Computed values

the aqueous cleavage of the Ga-P bond of Ga(OH)2(H2O)-PH2 (a cluster model of GaP) by HF, no further explicit waters, etchant at 1 mol/L, a path on which the metal first binds the new group by ωB97M-V/C-PCM//B3LYP-D4 (remark: this method missed its lab check; the metal has fewer neighbors than in many solids, so may react far more easily than its film; the metal may hold too few waters; ωB97M-V's barriers on metals are below measured ones) → activation free energy at 25 °C (largest rise from the reactants or any earlier minimum) 82.2 kJ/mol, per-bond log10 TST rate (rate in s⁻¹) for 1 M etchant at T = 25 °C -1.6
aqueous-phase scission of the aluminum–nitrogen bond in Al(OH)<sub>2</sub>(H<sub>2</sub>O)-NHAl(OH)<sub>2</sub>(H<sub>2</sub>O) (a molecular model for AlN) by the Cl⁻ ion, 3 additional explicit water molecules, 1 M etchant, pathway in which the metal first binds the incoming group by PBE0-D3(BJ)/SMD//B3LYP-D4 (remark: this method missed its lab check; the metal has fewer neighbors than in many solids, so may react far more easily than its film; the metal may hold too few waters; ωB97M-V's barriers on metals are below measured ones; forms with a further bridge, which can be much lower, were left out) → activation free energy at 25 °C (largest rise from the reactants or any earlier minimum) 58.4 kJ/mol, per-bond log10 TST rate (rate in s⁻¹) for 1 M etchant at T = 25 °C 2.6
reaction of the OH⁻ anion with SiF<sub>3</sub>–OSi(OSiH<sub>3</sub>)<sub>3</sub> (model compound for SiO<sub>2</sub>) that cleaves the Si–O linkage in water, 3 additional explicit water molecules, 1 M etchant, associative mechanism by ωB97M-V/C-PCM//B3LYP-D4 (remark: this method missed its lab check) → activation free energy at 25 °C (largest rise from the reactants or any earlier minimum) 75.4 kJ/mol, per-bond log10 TST rate (rate in s⁻¹) for 1 M etchant at T = 25 °C -0.4
the aqueous cleavage of the Si-N bond of Si(OH)-NH at a corner of the cage Si4(NH)6, whose other corners bear H (a cluster model of silicon nitride) by F⁻, 3 further explicit waters, etchant at 1 mol/L, an alternative to the lowest path found, associative path by ωB97M-V/SMD//B3LYP-D4 (remark: this method missed its lab check; ωB97M-V's Si-N barriers are far below those from measured etch rates) → activation free energy at 25 °C (largest rise from the reactants or any earlier minimum) 54.1 kJ/mol
aqueous Si–H cleavage reaction between HF and Si(OSiH<sub>3</sub>)<sub>2</sub>(SiH<sub>3</sub>)-H (a molecular model of the native oxide layer on Si), 3 additional explicit water molecules, 1 M etchant, associative mechanism by ωB97M-V/C-PCM//B3LYP-D4 (remark: this method missed its lab check) → activation free energy at 25 °C (largest rise from the reactants or any earlier minimum) 85.1 kJ/mol, per-bond log10 TST rate (rate in s⁻¹) for 1 M etchant at T = 25 °C -2.1
Si–O bond cleavage in Si(OSiH<sub>3</sub>)(OH)<sub>2</sub>-OSiH<sub>3</sub> (a cluster model of SiO<sub>2</sub>) by aqueous NH<sub>2</sub>OH attacking through its O atom, 3 additional explicit water molecules, 1 M etchant, associative mechanism by ωB97M-V/SMD//B3LYP-D4 (remark: this method missed its lab check) → activation free energy at 25 °C (largest rise from the reactants or any earlier minimum) 92.6 kJ/mol, per-bond log10 TST rate (rate in s⁻¹) for 1 M etchant at T = 25 °C -3.4, per-bond log_10(k<sub>TST</sub>/L mol⁻¹ s⁻¹) at 25 °C in the dilute limit -3.4
the aqueous cleavage of the Al-N bond of Al(OH)2(H2O)-NHAl(OH)2(H2O) (a cluster model of AlN) by H2SO4, 3 further explicit waters, etchant at 1 mol/L, its parts already together, a path on which the metal first binds the new group by PBE0-D3(BJ)/SMD//B3LYP-D4 (remark: this method missed its lab check; the metal has fewer neighbors than in many solids, so may react far more easily than its film; the metal may hold too few waters; ωB97M-V's barriers on metals are below measured ones; forms with a further bridge, which can be much lower, were left out) → activation free energy at 25 °C (largest rise from the reactants or any earlier minimum) 79.8 kJ/mol, lg(k/s⁻¹) per bond from Eyring theory at 25 °C and c(preassociated etchant) = 1 mol/L -1.2
the aqueous cleavage of the In-O bond of In(OH)2(H2O)-OIn(OH)2(H2O) (a cluster model of In2O3) by H3PO4, 3 further explicit waters, etchant at 1 mol/L, an alternative to the lowest path found, a path on which the metal first binds the new group by ωB97M-V/SMD//B3LYP-D4 (remark: this method missed its lab check; the metal has fewer neighbors than in many solids, so may react far more easily than its film; the metal may hold too few waters; ωB97M-V's barriers on metals are below measured ones; forms with a further bridge, which can be much lower, were left out) → activation free energy at 25 °C (largest rise from the reactants or any earlier minimum) 39.0 kJ/mol
aqueous cleavage of the Si-N bond of SiF3-N(SiH3)2 (a cluster model of silicon nitride) by water (helped by NH4⁺), 3 added explicit waters, c(etchant) = 1 mol/L, associative path instead of the lowest path located by ωB97M-V/C-PCM//B3LYP-D4 (remark: this method missed its lab check; ωB97M-V's Si-N barriers are far below those from measured etch rates) → activation free energy at 25 °C (largest rise from the reactants or any earlier minimum) 54.2 kJ/mol
breaking of the germanium-germanium bond in Ge(GeH<sub>3</sub>)<sub>2</sub>F-GeH<sub>3</sub> (a molecular model of germanium) by the HF<sub>2</sub>⁻ ion in water, plus 3 explicit H2O, etchant conc. 1 M, proceeding directly with no adduct on a path other than the lowest found by LC-ωPBE-D3(BJ)/SMD//B3LYP-D4 (remark: this method missed its lab check; ωB97M-V's barriers for Ge and SiGe are far above those from measured etch rates) → activation free energy at 25 °C (largest rise from the reactants or any earlier minimum) 155.2 kJ/mol
hydrolysis of the Si–N bond in the silicon nitride cluster model Si(OH)<sub>3</sub>-NH<sub>2</sub> by water in aqueous solution, 1 further explicit water, in pure water, associative path by LC-ωPBE-D3(BJ)/SMD//B3LYP-D4 (remark: this method missed its lab check; ωB97M-V's Si-N barriers are far below those from measured etch rates) → activation free energy at 25 °C (largest rise from the reactants or any earlier minimum) 64.4 kJ/mol, log10 of the Eyring rate constant per bond (s⁻¹) in pure water at 25 °C 1.5
the aqueous cleavage of the B-O bond of B(OH)2-OSi(OH)3 (a cluster model of borosilicate glass) by HO2⁻ (keeping its O-O bond), 3 further explicit waters, etchant at 1 mol/L, associative path by ωB97M-V/C-PCM//B3LYP-D4 (remark: this method missed its lab check) → activation free energy at 25 °C (largest rise from the reactants or any earlier minimum) 48.3 kJ/mol, per-bond log10 TST rate (rate in s⁻¹) for 1 M etchant at T = 25 °C 4.3
aqueous cleavage of the Al-N bond of Al(OH)2(H2O)-NHAl(OH)2(H2O) (a cluster model of AlN) by NH2OH (by its O), 3 additional explicit water molecules, 1 M etchant, pathway in which the metal first binds the incoming group by PBE0-D3(BJ)/SMD//B3LYP-D4 (remark: this method missed its lab check; the metal has fewer neighbors than in many solids, so may react far more easily than its film; the metal may hold too few waters; ωB97M-V's barriers on metals are below measured ones; forms with a further bridge, which can be much lower, were left out) → activation free energy at 25 °C (largest rise from the reactants or any earlier minimum) 61.8 kJ/mol, per-bond log10 TST rate (rate in s⁻¹) for 1 M etchant at T = 25 °C 2.0
the aqueous cleavage of the Ge-Ge bond of Ge(GeH3)(OH)2-GeH3 (a cluster model of germanium) by water, 3 further explicit waters, in pure water, an alternative to the lowest path found, direct path with no adduct by PBE0-D3(BJ)/SMD//B3LYP-D4 (remark: this method missed its lab check; ωB97M-V's barriers for Ge and SiGe are far above those from measured etch rates) → activation free energy at 25 °C (largest rise from the reactants or any earlier minimum) 132.2 kJ/mol
aqueous cleavage of the Si-H bond of Si(SiH3)3-H (a cluster model of silicon) by HF with acetic acid, explicit solvation by 3 extra waters, 1 molar etchant in preassociated form, direct channel, not via an adduct by ωB97M-V/C-PCM//B3LYP-D4 (remark: this method missed its lab check) → activation free energy at 25 °C (largest rise from the reactants or any earlier minimum) 99.5 kJ/mol, lg(k/s⁻¹) per bond from Eyring theory at 25 °C and c(preassociated etchant) = 1 mol/L -4.6
oxidation of the Si–C bond in low-k OSG (modeled as a Si(OH)<sub>3</sub>-CH<sub>3</sub> cluster) by H<sub>2</sub>O<sub>2</sub> in water, multistep oxidation in 1 M etchant with 3 extra explicit solvent waters by PBE0-D3(BJ)/SMD//B3LYP-D4 (remark: this method missed its lab check) → activation free energy at 25 °C (largest rise from the reactants or any earlier minimum) 159.3 kJ/mol, per-bond log10 TST rate (rate in s⁻¹) for 1 M etchant at T = 25 °C -15.1
the aqueous cleavage of the Si-O bond of Si(OH)3-OTi(OH)3 (a cluster model of a silicate of Ti) by F⁻, 3 further explicit waters, etchant at 1 mol/L, associative path by PBE0-D3(BJ)/SMD//B3LYP-D4 (remark: this method missed its lab check; the metal has fewer neighbors than in many solids, so may react far more easily than its film; the metal may hold too few waters; forms with a further bridge, which can be much lower, were left out) → activation free energy at 25 °C (largest rise from the reactants or any earlier minimum) 54.2 kJ/mol, per-bond log10 TST rate (rate in s⁻¹) for 1 M etchant at T = 25 °C 3.3
aqueous cleavage of the Si-H bond of Si(OSiH3)(SiH3)2-H (a cluster model of silicon's native oxide) by F⁻, 3 additional explicit water molecules, 1 M etchant, associative mechanism by ωB97M-V/SMD//B3LYP-D4 (remark: this method missed its lab check) → activation free energy at 25 °C (largest rise from the reactants or any earlier minimum) 88.5 kJ/mol, per-bond log10 TST rate (rate in s⁻¹) for 1 M etchant at T = 25 °C -2.7, per-bond log_10(k<sub>TST</sub>/L mol⁻¹ s⁻¹) at 25 °C in the dilute limit -2.7
breaking of the silicon–silicon bond in Si(SiH<sub>3</sub>)(SnH<sub>3</sub>)(OH)-SiH<sub>3</sub> (a molecular model of SiGeSn) by the OH⁻ ion in water, 3 additional explicit water molecules, 1 M etchant, associative mechanism by LC-ωPBE-D3(BJ)/SMD//B3LYP-D4 (remark: this method missed its lab check) → activation free energy at 25 °C (largest rise from the reactants or any earlier minimum) 52.3 kJ/mol, per-bond log10 TST rate (rate in s⁻¹) for 1 M etchant at T = 25 °C 3.6
reaction of F⁻ with the SiGe oxide cluster model Ge(OH)<sub>3</sub>-OSiH<sub>3</sub> that breaks the Ge–O bond in aqueous solution, 3 additional explicit water molecules, 1 M etchant, associative mechanism by LC-ωPBE-D3(BJ)/SMD//B3LYP-D4 (remark: this method missed its lab check) → activation free energy at 25 °C (largest rise from the reactants or any earlier minimum) 63.3 kJ/mol, per-bond log10 TST rate (rate in s⁻¹) for 1 M etchant at T = 25 °C 1.7
aqueous Ge-H hydrolysis of the SiGe model cluster Ge(SiH<sub>3</sub>)<sub>2</sub>(OH)-H by H2O, neat H₂O, direct path not via an adduct, 3 added explicit H₂O by ωB97M-V/SMD//B3LYP-D4 (remark: this method missed its lab check; ωB97M-V's barriers for Ge and SiGe are far above those from measured etch rates) → activation free energy at 25 °C (largest rise from the reactants or any earlier minimum) 165.7 kJ/mol, log10 of the Eyring rate constant per bond (s⁻¹) in pure water at 25 °C -16.2
the aqueous cleavage of the Sc-O bond of ScF2(H2O)-OSc(OH)2(H2O) (a cluster model of Sc2O3) by HF with H3O⁺, 3 further explicit waters, etchant at 1 mol/L, its parts already together, an alternative to the lowest path found, a path on which the metal first binds the new group by PBE0-D3(BJ)/SMD//B3LYP-D4 (remark: this method missed its lab check; the metal has fewer neighbors than in many solids, so may react far more easily than its film; the metal may hold too few waters; ωB97M-V's barriers on metals are below measured ones; forms with a further bridge, which can be much lower, were left out) → activation free energy at 25 °C (largest rise from the reactants or any earlier minimum) 37.3 kJ/mol
aqueous oxidation of the Si-H bond of SiH(SiH3)2-H (a cluster model of silicon) by H2O2 with NH3, 3 extra waters included explicitly, relative to the preassociated etchant at 1 M, multistep oxidation path by DLPNO-CCSD(T)/CBS//B3LYP-D4 plus ωB97M-V/SMD solvation (remark: this method missed its lab check) → activation free energy at 25 °C (largest rise from the reactants or any earlier minimum) 104.7 kJ/mol, lg(k/s⁻¹) per bond from Eyring theory at 25 °C and c(preassociated etchant) = 1 mol/L -5.5
Ge-N bond-breaking reaction in wet etching of an oxidized germanium nitride surface (modeled as the cluster Ge(OH)<sub>3</sub>-NH<sub>2</sub>) by aqueous HF, 3 additional explicit water molecules, 1 M etchant, associative mechanism by ωB97M-V/C-PCM//B3LYP-D4 (remark: this method missed its lab check; a structure keeps a stray imaginary mode) → activation free energy at 25 °C (largest rise from the reactants or any earlier minimum) 37.1 kJ/mol, per-bond log10 TST rate (rate in s⁻¹) for 1 M etchant at T = 25 °C 6.3